Formula & Symmetry & Case & Theory & E_vac − E_CBM [eV] \\
\hline
RbAgI2 & I-4m2, #119 & (100) surface plane, 4.5 Å film & HSE06 & 2.4 \\
celestine (strontium sulfate) & Pnma, #62 & (001) surface plane, 10.3 Å film & PBEsol & 1.7 \\